Calculated properties

ScP2 (P6/mmm, hexagonal) | LDA | calculated energy band gap 0.00 eV
BiGaSO6 (P312, trigonal) | HSE06 | calculated energy band gap 3.74 eV
Cs2AgAuTe2 (Amm2, orthorhombic) | PBEsol | calculated energy band gap 0.00 eV
BaSrSeSO8 (P3m1), +0.5% biaxial strain in the (10-10) plane | r2SCAN | calculated energy band gap 4.93 eV
YAu2Ge2 (I4/mmm, tetragonal) | LDA (VWN) | calculated energy band gap 0.00 eV
CaMg2H6 (P4/mmm, tetragonal) | HSE06 | calculated energy band gap 3.44 eV
Mg4SnS4Te (R3m, rhombohedral) | optB86b-vdW | calculated energy band gap 0.68 eV
InGa3Sb4 (Pm, monoclinic) | r2SCAN+SOC | calculated energy band gap 0.00 eV [experimental value: Ga0.75In0.25Sb (alloy, F-43m): band gap 0.5 eV (polycrystal, 300 K, electrical and optical)]